Relaxed structures from a DFT study of these cases:
- Fe on Ga's site with added H near the interface of Si3N4 on the polar faces of GaN
- Fe on Ga's site near the interface of Si3N4 on the polar faces of GaN

They can include metastable forms and reference structures, such as a clean host or a free molecule. Learned potentials proposed many of the starting structures, and made any amorphous part.

A periodic cell (FeGa74H22N146Si50, charge -3, net moment 1 μB), relaxed in r2SCAN:
293
Lattice="11.4786 0 0 -0.4415 11.4701 0 -0.2932 -0.2245 23.9293" pbc="T T T"
H 7.247 10.38 0.039
N 0.018 6.621 0.525
N 10.043 1.264 0.661
N 9.159 4.392 0.684
N 6.942 1.972 0.818
N 3.807 2.71 0.82
N 0.752 3.543 0.819
N 6.107 4.973 0.756
N 3.038 5.769 0.846
N 2.134 8.86 0.823
N 10.492 9.65 0.803
N 4.275 11.09 0.776
N 1.65 0.439 0.864
N 8.274 7.354 0.912
N 5.23 8.075 0.878
N 7.382 10.41 1.037
Ga 8.683 2.49 1.319
Ga 1.764 7.025 1.349
Ga 10.11 7.839 1.332
Ga 0.34 1.667 1.386
Ga 5.649 3.17 1.42
Ga 10.931 4.847 1.401
Ga 7.829 5.554 1.445
Ga 4.729 6.257 1.407
Ga 0.801 10.187 1.39
Ga 9.189 10.989 1.397
Ga 6.495 0.281 1.473
Ga 3.339 0.903 1.457
Ga 2.551 4.078 1.452
Ga 6.965 8.617 1.541
Ga 3.886 9.34 1.488
N 8.745 2.512 3.329
N 10.942 4.814 3.323
N 1.677 7.084 3.328
N 10.081 7.836 3.297
N 6.502 0.196 3.422
N 3.451 0.947 3.405
N 0.33 1.738 3.362
N 5.617 3.259 3.379
N 2.546 3.999 3.397
N 7.846 5.54 3.364
N 4.791 6.316 3.375
N 6.968 8.613 3.445
N 3.885 9.365 3.404
N 0.787 10.117 3.362
N 9.187 10.925 3.353
Ga 1.655 0.448 3.995
Ga 10.06 1.238 4.017
Ga 6.976 1.996 3.996
Ga 3.869 2.73 4.04
Ga 0.781 3.503 4.004
Ga 9.185 4.269 3.997
Ga 6.076 5.027 4.02
Ga 3.003 5.801 3.98
Ga -0.067 6.583 3.98
Ga 8.313 7.328 3.985
Ga 2.098 8.856 4.015
Ga 10.505 9.637 3.989
Ga 7.424 10.421 4.033
Ga 5.202 8.083 4.056
Ga 4.314 11.156 4.072
N 9.199 4.274 5.947
N 3.008 5.801 5.944
N -0.065 6.556 5.918
N 8.295 7.326 5.916
N 10.506 9.623 5.939
N 1.666 0.453 5.957
N 10.077 1.216 5.971
N 6.984 1.981 5.959
N 3.878 2.735 5.989
N 0.798 3.509 5.956
N 6.09 5.025 5.961
N 5.206 8.095 5.99
N 2.118 8.864 5.954
N 7.429 10.407 5.972
N 4.317 11.158 6.015
Ga 10.073 7.829 6.496
Ga 6.54 0.199 6.627
Ga 0.363 1.728 6.632
Ga 8.751 2.483 6.607
Ga 5.65 3.237 6.607
Ga 2.56 4.023 6.61
Ga 10.97 4.781 6.594
Ga 7.859 5.544 6.563
Ga 4.767 6.301 6.602
Ga 1.696 7.084 6.585
Ga 6.986 8.622 6.58
Ga 3.87 9.368 6.626
Ga 0.79 10.139 6.623
Ga 3.412 0.958 6.651
Ga 9.203 10.897 6.657
N 10.026 7.669 8.407
N 10.99 4.787 8.549
N 7.847 5.546 8.5
N 1.713 7.092 8.531
N 6.991 8.629 8.524
N 0.916 10.167 8.528
N 6.528 0.193 8.584
N 3.425 0.985 8.609
N 0.386 1.768 8.596
N 8.752 2.51 8.558
N 5.654 3.238 8.557
N 2.576 4.034 8.571
N 4.782 6.3 8.551
N 3.894 9.356 8.566
N 9.183 10.937 8.569
H 10.222 8.637 8.742
Ga 9.198 4.304 9.127
Ga -0.041 6.585 9.141
Ga 8.276 7.324 9.123
Ga 5.233 8.098 9.147
Ga 10.093 1.206 9.203
Ga 6.991 1.977 9.194
Ga 3.89 2.759 9.231
Ga 0.83 3.524 9.247
Ga 6.109 5.014 9.16
Ga 3.011 5.814 9.201
Ga 2.114 8.874 9.232
Ga 7.476 10.408 9.194
Ga 4.299 11.151 9.185
Ga 1.665 0.45 9.325
Fe 10.836 10.166 9.653
N 8.37 7.415 11.035
N 9.202 4.377 11.055
N 6.156 5.024 11.109
N -0.059 6.678 11.059
N 5.261 8.075 11.087
N 4.287 11.12 11.133
N 10.062 1.285 11.156
N 6.996 1.981 11.167
N 3.918 2.799 11.195
N 3.01 5.833 11.151
N 2.151 8.869 11.202
N 7.453 10.419 11.172
N 0.833 3.563 11.252
N 1.763 0.491 11.36
Ga 10.964 4.904 11.646
N 10.575 9.842 11.606
Ga 6.497 0.165 11.717
Ga 8.775 2.596 11.691
Ga 7.886 5.66 11.717
Ga 4.806 6.282 11.703
Ga 10.118 7.984 11.731
Ga 7.019 8.621 11.708
Ga 5.695 3.26 11.788
Ga 1.679 7.089 11.815
Ga 3.941 9.307 11.758
Ga 3.531 1.012 11.872
Ga 0.348 1.745 11.874
Ga 2.609 4.082 11.927
Ga 9.127 11.055 11.944
Ga 0.957 10.156 12.086
H 0.149 1.588 13.413
N 6.114 -0.061 13.543
N 8.93 2.971 13.55
H 4.048 1.255 13.556
N 10.808 5.2 13.588
N 8.087 5.783 13.642
N 5.02 6.131 13.599
N 10.012 7.795 13.641
N 7.01 8.289 13.6
N 1.421 7.132 13.749
N 5.621 3.208 13.836
N 2.979 4.285 13.803
N 4.09 8.681 13.76
N 9.01 0.022 13.965
H 0.001 4.529 13.988
N 1.659 9.816 13.99
H 6.59 3.431 14.085
Si 9.158 4.58 14.08
H 4.285 9.626 14.128
Si 8.421 7.422 14.153
Si 5.522 7.625 14.196
Si 4.596 4.663 14.336
Si -0.2 6.834 14.267
H 0.473 2.672 14.435
Si 5.489 1.295 14.493
Si 2.424 8.325 14.493
H 9.322 10.991 14.484
Si 6.946 11.197 14.638
Si 8.801 1.733 14.706
N 0.585 3.395 15.156
N 7.209 1.392 15.252
Si 2.21 3.902 15.266
Si 0.945 10.588 15.252
N 1.549 0.801 15.471
N 10.711 10.619 15.626
N 9.225 4.331 15.749
N 3.405 2.726 15.838
N 4.647 0.412 15.921
N 10.106 1.839 15.867
N 5.717 7.648 15.911
N 8.488 7.859 15.865
N 6.602 10.175 15.941
N -0.36 6.783 16.019
N 4.745 4.832 16.072
Si -0.093 0.792 16.211
Si 10.636 3.453 16.16
N 2.829 8.023 16.186
Si 3.039 1.163 16.271
H 9.088 5.127 16.359
N 1.987 5.244 16.407
Si 7.058 8.591 16.447
Si 9.831 7.581 16.897
Si 4.403 7.92 16.913
N 1.314 10.029 16.901
Si 5.277 10.855 16.929
H 6.432 2.013 17.021
Si 4.586 3.334 16.954
Si 3.492 5.386 17.194
Si 0.529 5.744 17.152
Si -0.351 10.197 17.264
N -0.383 4.213 17.596
Si 2.529 9.156 17.607
N 4.267 9.559 17.55
N 5.735 2.346 17.696
H 6.836 6.04 17.822
N -0.141 0.32 17.916
N 2.589 1.361 17.906
N 10.333 8.913 17.927
N 9.418 6.432 18.087
N 4.104 6.683 18.105
N 6.865 0.11 18.177
N 3.561 3.996 18.182
N 7.1 8.761 18.16
H 2.032 0.631 18.324
H 8.734 2.167 18.469
N 0.626 6.735 18.591
Si 7.944 5.99 18.788
Si 2.729 2.732 18.91
Si 7.392 10.359 18.888
N 9.614 2.212 18.976
Si 10.065 3.881 19.02
Si 5.925 1.274 19.148
Si 10.376 0.722 19.322
N 8.369 4.431 19.334
N 2.126 8.834 19.338
Si 10.586 6.501 19.376
N 9.004 10.681 19.451
Si 10.13 9.306 19.635
Si 6.527 8.122 19.726
Si 4.303 6.267 19.829
N 1.384 3.057 19.932
Si 1.623 7.258 19.945
N 5.015 -0.093 19.957
N 3.893 2.259 20.061
N 10.946 4.954 20.059
N 5.449 4.888 20.166
N 7.515 6.848 20.24
N 2.593 5.86 20.274
N 9.913 7.772 20.311
N 4.92 7.913 20.279
N 6.677 9.742 20.333
N 6.437 2.464 20.365
Si 7.139 4.03 20.439
N 2.188 0.309 20.465
Si 1.151 4.642 20.61
N -0.015 9.899 20.594
Si 1.731 10.061 20.576
Si 4.925 3.349 20.749
Si 3.808 0.718 20.783
Si 4.805 9.725 20.813
N 11.038 0.998 20.901
Si 1.146 1.597 20.965
H -0.36 10.78 21.016
Si 8.713 7.342 21.471
H 0.172 8.208 21.525
N 0.711 7.342 21.553
N 3.148 9.862 21.675
Si 7.287 10.067 21.948
N 8.43 0.206 22.206
N 7.363 4.288 22.175
N 0.775 4.791 22.313
N 9.554 5.983 22.34
N 8.203 8.693 22.334
H 7.64 0.814 22.445
N 4.509 3.619 22.394
N 5.538 10.128 22.413
N 4.092 0.93 22.459
N 1.681 2.274 22.483
N 10.128 2.971 22.539
Si 9.96 1.101 22.613
H 5.49 6.098 22.552
Si -0.162 6.201 22.642
Si 8.978 4.334 22.838
Si 5.781 4.702 22.939
Si 3.408 2.387 23.028
Si 0.36 3.291 23.02
Si 4.055 10.817 22.96
H 1.899 8.644 23.73
H 10.121 9.451 23.712
H 7.928 7.294 23.83
H 4.972 7.907 23.788

A periodic cell (FeGa74H22N146Si50, charge +3, net moment 1 μB), relaxed in r2SCAN:
293
Lattice="11.4786 0 0 -0.4415 11.4701 0 -0.2932 -0.2245 23.9293" pbc="T T T"
H 7.18 10.287 0.017
N 10.154 1.233 0.43
N 0.031 6.621 0.533
N 9.181 4.401 0.687
N 6.988 1.964 0.806
N 3.839 2.715 0.834
N 0.76 3.567 0.832
N 6.128 4.977 0.767
N 10.54 9.632 0.803
N 4.304 11.094 0.772
N 1.679 0.428 0.937
N 3.063 5.761 0.861
N 8.291 7.344 0.917
N 5.267 8.068 0.882
N 2.161 8.854 0.853
N 7.4 10.396 0.999
Ga 8.732 2.5 1.242
Ga 0.378 1.696 1.34
Ga 1.782 7.006 1.331
Ga 10.122 7.816 1.304
Ga 9.208 10.978 1.268
Ga 6.527 0.273 1.447
Ga 3.398 0.908 1.436
Ga 5.689 3.172 1.407
Ga 10.945 4.869 1.413
Ga 4.754 6.255 1.408
Ga 0.838 10.17 1.405
Ga 2.579 4.074 1.462
Ga 7.84 5.55 1.457
Ga 3.935 9.336 1.459
Ga 6.997 8.608 1.552
N 0.325 1.764 3.323
N 8.789 2.497 3.274
N 10.959 4.827 3.34
N 1.688 7.049 3.325
N 10.091 7.815 3.279
N 9.193 10.947 3.263
N 6.529 0.192 3.407
N 3.503 0.954 3.391
N 5.653 3.257 3.373
N 2.565 3.984 3.411
N 7.868 5.536 3.382
N 4.811 6.309 3.386
N 3.937 9.36 3.385
N 7.005 8.606 3.463
N 0.814 10.112 3.471
Ga 1.698 0.535 3.868
Ga 2.192 8.783 3.928
Ga 10.441 9.616 3.865
Ga 10.077 1.231 3.983
Ga 7.008 1.992 3.956
Ga 3.909 2.735 4.033
Ga 0.793 3.518 3.998
Ga 9.204 4.256 3.978
Ga 6.098 5.021 4.018
Ga 3.028 5.781 3.975
Ga -0.059 6.59 3.997
Ga 8.338 7.314 4.002
Ga 7.442 10.423 3.998
Ga 5.238 8.069 4.051
Ga 4.346 11.151 4.051
N 1.694 0.493 5.905
N 7.004 1.975 5.938
N 9.211 4.258 5.939
N 3.014 5.792 5.95
N 2.162 8.828 5.915
N 10.483 9.623 5.865
Ga 0.821 10.14 5.877
N 10.093 1.197 5.968
N 3.897 2.728 5.991
N 0.802 3.499 5.963
N 6.107 5.022 5.967
N -0.07 6.577 5.959
N 8.335 7.331 5.955
N 5.217 8.087 5.993
N 7.457 10.403 5.968
N 4.336 11.147 6.004
Ga 6.558 0.2 6.597
Ga 3.445 0.951 6.625
Ga 0.372 1.724 6.624
Ga 8.759 2.475 6.585
Ga 5.67 3.232 6.593
Ga 2.572 4.01 6.601
Ga 10.971 4.778 6.584
Ga 7.877 5.535 6.554
Ga 4.777 6.287 6.597
Ga 1.707 7.065 6.587
Ga 10.094 7.862 6.554
Ga 6.993 8.612 6.567
Ga 3.895 9.365 6.612
Ga 9.219 10.89 6.597
H 0.521 10.173 7.924
N 8.77 2.456 8.546
N 10.983 4.802 8.544
N 7.882 5.553 8.498
N 1.71 7.087 8.536
N 10.106 7.978 8.524
N 6.973 8.613 8.518
N 6.552 0.174 8.568
N 3.414 0.935 8.592
N 0.39 1.713 8.609
N 5.664 3.219 8.552
N 2.569 4.004 8.569
N 4.776 6.276 8.551
N 3.853 9.352 8.556
N 9.269 10.814 8.611
N 0.681 10.106 8.928
Ga 9.202 4.282 9.131
Ga -0.046 6.596 9.147
Ga 8.291 7.339 9.119
Ga 5.211 8.068 9.146
Ga 10.105 1.206 9.229
Ga 6.993 1.965 9.196
Ga 3.894 2.737 9.223
Ga 6.12 5.005 9.16
Ga 3.01 5.779 9.207
Ga 7.421 10.364 9.21
Ga 4.309 11.128 9.193
Ga 0.826 3.517 9.252
Ga 2.151 8.804 9.295
Ga 1.698 0.497 9.393
Fe 10.418 9.571 9.431
N 8.345 7.38 11.026
N 9.196 4.34 11.05
N 6.14 4.985 11.113
N -0.061 6.644 11.057
N 5.238 8.043 11.08
N 4.273 11.089 11.127
N 10.064 1.24 11.156
N 6.994 1.956 11.161
N 3.9 2.75 11.185
N 2.998 5.792 11.163
N 2.151 8.826 11.225
N 7.431 10.389 11.167
N 1.723 0.45 11.341
N 0.823 3.527 11.254
N 10.558 9.785 11.344
Ga 6.475 0.153 11.72
Ga 8.768 2.571 11.706
Ga 10.952 4.87 11.662
Ga 7.87 5.621 11.72
Ga 4.797 6.248 11.711
Ga 10.082 7.883 11.738
Ga 6.99 8.583 11.711
Ga 5.676 3.217 11.776
Ga 1.674 7.043 11.843
Ga 3.942 9.281 11.787
Ga 3.51 0.966 11.905
Ga 0.336 1.725 11.905
Ga 2.607 4.035 11.916
Ga 9.094 11.03 11.935
Ga 0.954 10.117 12.07
H 0.166 1.542 13.435
N 6.124 -0.015 13.55
H 3.79 1.129 13.477
N 8.937 2.957 13.554
N 10.781 5.212 13.586
N 8.077 5.787 13.632
N 4.998 6.1 13.61
N 9.999 7.834 13.623
N 6.979 8.282 13.593
N 2.987 4.226 13.84
N 1.412 7.1 13.76
N 4.061 8.678 13.759
N 9.046 -0.016 13.939
N 5.597 3.129 13.889
H -0.031 4.545 14.007
N 1.567 9.798 13.975
H 6.576 3.371 14.092
Si 9.14 4.579 14.091
Si 8.397 7.429 14.157
Si 5.496 7.613 14.209
H 4.265 9.611 14.154
Si -0.222 6.839 14.278
Si 4.61 4.643 14.384
H 0.451 2.686 14.46
Si 2.39 8.323 14.505
H 9.349 10.966 14.499
Si 5.638 1.316 14.574
Si 6.979 11.157 14.625
Si 8.847 1.719 14.717
N 0.538 3.432 15.155
N 7.276 1.36 15.284
Si 2.136 3.957 15.313
Si 0.897 10.597 15.263
N 1.533 0.811 15.492
N 10.674 10.653 15.678
N 9.189 4.334 15.757
N 4.665 0.492 15.893
N 10.107 1.846 15.907
N 3.317 2.793 15.907
N 5.697 7.644 15.914
N 8.472 7.865 15.856
N 6.589 10.167 15.931
N -0.392 6.797 16.018
N 4.738 4.837 16.104
Si 10.6 3.473 16.188
N 2.809 8.039 16.184
Si -0.099 0.81 16.286
Si 3.032 1.17 16.261
H 9.02 5.121 16.371
N 1.957 5.29 16.416
Si 7.042 8.584 16.455
Si 9.802 7.592 16.909
Si 4.384 7.941 16.913
N 1.292 10.033 16.896
Si 5.283 10.874 16.928
Si 4.587 3.363 17.011
H 6.456 2.068 17.077
Si 3.458 5.417 17.215
Si 0.489 5.77 17.17
Si -0.362 10.201 17.305
N 4.247 9.594 17.521
N 11.079 4.22 17.619
Si 2.511 9.175 17.614
N 5.718 2.359 17.724
H 6.813 6.043 17.843
N 2.604 1.356 17.912
N 10.303 8.921 17.944
N -0.127 0.326 18.004
N 9.399 6.438 18.095
N 4.082 6.707 18.111
N 6.861 0.122 18.173
N 3.502 3.998 18.188
N 7.089 8.764 18.16
H 1.962 0.654 18.26
N 0.601 6.76 18.595
H 8.738 2.144 18.669
Si 7.928 5.99 18.802
Si 2.674 2.722 18.945
Si 7.38 10.359 18.886
N 9.65 2.208 19.113
Si 10.064 3.889 19.061
Si 5.924 1.266 19.168
N 8.361 4.425 19.34
N 2.115 8.852 19.337
Si 10.366 0.689 19.42
Si 10.566 6.515 19.385
N 8.986 10.677 19.499
Si 6.509 8.126 19.73
Si 10.113 9.3 19.651
Si 4.285 6.287 19.841
Si 1.608 7.271 19.945
N 4.987 -0.07 19.953
N 1.307 3.026 19.963
N 3.833 2.295 20.105
N 10.936 4.979 20.081
N 5.427 4.898 20.155
N 2.57 5.858 20.261
N 7.502 6.858 20.256
N 9.897 7.775 20.326
N 4.9 7.927 20.283
N 6.649 9.755 20.323
N 6.409 2.472 20.374
Si 7.127 4.033 20.442
N 2.146 0.324 20.488
Si 1.132 4.654 20.613
N -0.022 9.888 20.604
Si 1.722 10.068 20.58
Si 3.779 0.735 20.791
Si 4.904 3.364 20.761
Si 4.788 9.735 20.809
N 10.991 0.937 21.131
Si 1.131 1.593 21.052
H -0.384 10.699 21.122
Si 8.694 7.375 21.482
H 0.171 8.235 21.524
N 0.705 7.365 21.559
N 3.139 9.884 21.676
Si 7.268 10.098 21.922
N 8.362 0.292 22.137
N 7.361 4.302 22.178
N 0.785 4.827 22.321
N 8.21 8.75 22.335
N 4.514 3.639 22.412
N 9.547 6.025 22.365
N 5.535 10.149 22.408
H 7.557 0.836 22.47
N 4.076 0.943 22.468
Si 9.799 1.266 22.484
N 1.671 2.288 22.541
N 10.12 3.037 22.516
H 5.492 6.12 22.565
Si -0.163 6.23 22.637
Si 8.968 4.396 22.836
Si 5.785 4.723 22.946
Si 3.427 2.409 23.041
Si 0.379 3.352 23.036
Si 4.056 10.833 22.951
H 10.217 9.402 23.707
H 7.925 7.269 23.836
H 5.023 7.886 23.791
H 1.903 8.651 23.758

A periodic cell (FeGa74H22N146Si50, charge +3, net moment 1 μB), relaxed in r2SCAN:
293
Lattice="11.4786 0 0 -0.4415 11.4701 0 -0.2932 -0.2245 23.9293" pbc="T T T"
H 7.25 10.312 0.03
N 10.154 1.234 0.446
N 0.029 6.623 0.541
N 9.18 4.405 0.682
N 1.686 0.431 0.828
N 6.979 1.972 0.784
N 3.832 2.712 0.84
N 0.759 3.565 0.832
N 6.124 4.98 0.766
N 2.165 8.849 0.815
N 10.528 9.633 0.787
N 4.291 11.089 0.778
N 3.047 5.771 0.892
N 8.293 7.342 0.911
N 5.247 8.074 0.876
N 7.41 10.405 1.024
Ga 8.724 2.507 1.215
Ga 0.407 1.68 1.328
Ga 10.123 7.822 1.311
Ga 0.846 10.178 1.345
Ga 9.223 10.977 1.298
Ga 6.507 0.282 1.415
Ga 3.369 0.9 1.447
Ga 5.68 3.173 1.402
Ga 10.945 4.867 1.412
Ga 4.753 6.259 1.406
Ga 1.77 7.032 1.36
Ga 2.573 4.069 1.464
Ga 7.838 5.55 1.455
Ga 6.984 8.597 1.517
Ga 3.909 9.336 1.483
N 8.772 2.518 3.244
N 0.37 1.742 3.316
N 10.961 4.819 3.339
N 10.095 7.817 3.286
N 0.826 10.116 3.335
N 9.204 10.932 3.34
N 6.498 0.206 3.377
N 3.457 0.942 3.407
N 5.643 3.254 3.369
N 2.566 3.996 3.409
N 7.864 5.543 3.38
N 4.805 6.306 3.381
N 1.687 7.083 3.352
N 6.981 8.584 3.432
N 3.901 9.357 3.41
Ga 10.096 1.3 3.896
Ga 6.999 1.995 3.943
Ga 10.559 9.596 3.873
Ga 7.371 10.4 3.904
Ga 1.674 0.44 3.973
Ga 3.894 2.726 4.026
Ga 0.804 3.507 3.991
Ga 9.201 4.27 3.973
Ga 6.092 5.02 4.014
Ga 3.019 5.796 3.975
Ga -0.054 6.582 4
Ga 8.338 7.323 3.993
Ga 5.21 8.067 4.046
Ga 2.12 8.852 4.012
Ga 4.322 11.152 4.048
N 10.098 1.261 5.905
N 7.005 1.973 5.927
N 9.21 4.263 5.934
N 3.017 5.792 5.947
N 8.335 7.338 5.949
N 10.528 9.624 5.884
N 7.399 10.393 5.904
N 1.67 0.433 5.97
N 3.894 2.724 5.984
N 0.805 3.496 5.955
N 6.11 5.02 5.963
N -0.07 6.573 5.959
N 5.216 8.084 5.989
N 2.111 8.868 5.979
Ga 9.18 10.931 5.982
N 4.334 11.147 6.001
Ga 6.543 0.209 6.594
Ga 3.437 0.948 6.621
Ga 0.386 1.725 6.622
Ga 8.747 2.49 6.584
Ga 5.666 3.231 6.588
Ga 2.576 4.011 6.598
Ga 10.975 4.775 6.58
Ga 7.877 5.539 6.552
Ga 4.778 6.284 6.595
Ga 1.713 7.068 6.587
Ga 10.094 7.858 6.556
Ga 6.99 8.602 6.563
Ga 3.884 9.36 6.607
Ga 0.788 10.133 6.609
H 9.558 10.628 7.908
N 8.777 2.451 8.542
N 5.673 3.212 8.546
N 10.993 4.781 8.54
N 7.896 5.557 8.496
N 4.794 6.269 8.547
N 1.73 7.062 8.536
N 10.147 7.958 8.525
N 6.999 8.616 8.511
N 6.572 0.166 8.562
N 3.425 0.925 8.584
N 0.386 1.707 8.6
N 2.581 3.995 8.562
N 3.876 9.343 8.553
N 0.722 10.079 8.638
N 9.319 10.783 8.887
Ga 9.211 4.282 9.132
Ga -0.021 6.567 9.141
Ga 8.322 7.343 9.124
Ga 5.225 8.059 9.143
Ga 6.999 1.96 9.198
Ga 3.898 2.724 9.22
Ga 6.133 4.999 9.159
Ga 3.027 5.77 9.206
Ga 2.145 8.812 9.248
Ga 4.318 11.12 9.188
Ga 1.685 0.425 9.316
Ga 10.121 1.249 9.27
Ga 0.843 3.504 9.251
Ga 7.405 10.349 9.25
Fe 10.612 9.504 9.461
N 8.357 7.378 11.029
N 9.204 4.336 11.051
N 6.151 4.975 11.112
N -0.05 6.629 11.054
N 5.256 8.034 11.075
N 4.286 11.08 11.12
N 10.069 1.254 11.182
N 7.001 1.951 11.162
N 3.904 2.74 11.178
N 0.835 3.518 11.25
N 3.013 5.784 11.159
N 2.157 8.819 11.195
N 7.435 10.388 11.193
N 1.715 0.415 11.278
N 10.578 9.775 11.35
Ga 6.476 0.153 11.736
Ga 8.769 2.574 11.722
Ga 10.964 4.856 11.666
Ga 7.879 5.617 11.721
Ga 4.808 6.24 11.711
Ga 10.098 7.867 11.742
Ga 7.002 8.576 11.721
Ga 5.676 3.207 11.776
Ga 1.688 7.036 11.831
Ga 3.95 9.27 11.765
Ga 3.496 0.949 11.879
Ga 0.363 1.709 11.892
Ga 2.618 4.03 11.919
Ga 9.117 11.027 11.936
Ga 0.986 10.106 12.071
H 3.699 1.087 13.449
H 0.239 1.515 13.425
N 6.124 0.002 13.563
N 8.944 2.957 13.565
N 10.792 5.207 13.588
N 8.088 5.784 13.633
N 5.013 6.095 13.609
N 10.007 7.83 13.625
N 6.987 8.279 13.598
N 4.068 8.674 13.748
N 2.988 4.236 13.831
N 1.419 7.104 13.75
N 9.052 -0.015 13.944
N 5.598 3.121 13.89
H -0.02 4.54 14.013
N 1.575 9.798 13.973
H 6.577 3.37 14.088
Si 9.15 4.579 14.098
H 4.272 9.609 14.136
Si 8.405 7.426 14.161
Si 5.502 7.608 14.209
Si -0.211 6.836 14.278
Si 4.607 4.64 14.383
H 0.461 2.676 14.464
Si 2.4 8.32 14.5
H 9.353 10.965 14.506
Si 5.659 1.327 14.602
Si 6.985 11.159 14.631
Si 8.859 1.716 14.726
N 0.549 3.425 15.155
N 7.291 1.361 15.302
Si 2.152 3.946 15.307
Si 0.903 10.595 15.263
N 1.54 0.806 15.5
N 10.68 10.65 15.679
N 9.203 4.335 15.762
N 4.674 0.491 15.901
N 10.119 1.843 15.913
N 3.335 2.784 15.898
N 5.703 7.643 15.914
N 8.479 7.863 15.859
N 6.596 10.166 15.934
N -0.383 6.795 16.019
N 4.739 4.836 16.104
Si 10.614 3.47 16.19
N 2.816 8.036 16.179
Si -0.088 0.807 16.291
Si 3.037 1.173 16.268
H 9.037 5.12 16.379
N 1.963 5.283 16.413
Si 7.048 8.582 16.456
Si 9.81 7.589 16.91
Si 4.389 7.936 16.913
N 1.296 10.025 16.895
Si 5.286 10.871 16.93
Si 4.583 3.36 17.011
H 6.463 2.075 17.088
Si 3.461 5.413 17.214
Si 0.499 5.765 17.17
Si -0.357 10.197 17.305
N 4.252 9.589 17.524
N 11.087 4.217 17.623
Si 2.517 9.171 17.613
N 5.72 2.364 17.731
H 6.817 6.041 17.844
N 2.61 1.354 17.918
N 10.307 8.918 17.946
N -0.124 0.319 18.008
N 9.404 6.436 18.097
N 4.082 6.706 18.112
N 6.862 0.12 18.177
N 3.505 3.999 18.194
N 7.092 8.763 18.162
H 1.996 0.637 18.284
N 0.607 6.755 18.597
H 8.744 2.141 18.667
Si 7.933 5.988 18.802
Si 2.676 2.723 18.945
Si 7.381 10.359 18.888
N 9.655 2.205 19.115
Si 10.069 3.885 19.063
Si 5.924 1.266 19.17
N 8.365 4.424 19.343
N 2.116 8.851 19.338
Si 10.37 0.686 19.421
Si 10.571 6.513 19.386
N 8.988 10.674 19.502
Si 6.509 8.125 19.73
Si 10.115 9.301 19.65
Si 4.287 6.284 19.841
Si 1.612 7.27 19.946
N 4.987 -0.072 19.956
N 1.307 3.026 19.964
N 3.831 2.295 20.11
N 10.94 4.978 20.084
N 5.431 4.897 20.161
N 2.573 5.858 20.268
N 7.506 6.859 20.257
N 9.899 7.775 20.327
N 4.902 7.924 20.284
N 6.648 9.754 20.325
N 6.41 2.469 20.38
Si 7.127 4.031 20.442
N 2.148 0.322 20.492
Si 1.137 4.653 20.615
N -0.021 9.886 20.605
Si 1.723 10.066 20.582
Si 3.781 0.735 20.794
Si 4.904 3.363 20.765
Si 4.787 9.734 20.811
N 10.993 0.935 21.134
Si 1.134 1.593 21.054
H -0.383 10.694 21.129
Si 8.696 7.375 21.484
H 0.176 8.239 21.527
N 0.705 7.366 21.559
N 3.138 9.877 21.678
Si 7.262 10.096 21.924
N 8.363 0.288 22.144
N 7.362 4.304 22.178
N 0.785 4.83 22.325
N 8.209 8.749 22.337
N 4.513 3.638 22.417
N 9.55 6.026 22.365
N 5.532 10.146 22.414
H 7.556 0.838 22.464
N 4.077 0.939 22.471
Si 9.803 1.26 22.486
N 1.675 2.297 22.537
N 10.121 3.034 22.519
H 5.491 6.121 22.565
Si -0.161 6.234 22.644
Si 8.969 4.397 22.834
Si 5.785 4.723 22.944
Si 3.425 2.403 23.045
Si 0.381 3.351 23.036
Si 4.047 10.826 22.956
H 1.94 8.613 23.723
H 10.146 9.399 23.694
H 7.942 7.257 23.828
H 4.979 7.901 23.785
